Simulation summary

r²SCAN gives NaHgPO4 (space group Cmcm, no. 63) a net spin moment of 0.0 Bohr magnetons per atom.